First-principles data

PET-OMAD-S+D3(BJ) (machine-learned potential) run on RbCdSb (P4/nmm) (remark: without LO-TO splitting) finished: top optical phonon = 149 cm-1
DFT (PBE) run on NbS2, sheet, +2% biaxial strain in its plane (remark: without LO-TO splitting) finished: top optical phonon = 370 cm-1
DFT (PBE) run on Ca2PbCl6 (P-3m1) (remark: without LO-TO splitting) finished: top optical phonon = 230 cm-1
PET-OMAD-S (machine-learned potential) run on Sn2Ge5S7 (C2/m) (remark: without LO-TO splitting) finished: top optical phonon = 237 cm-1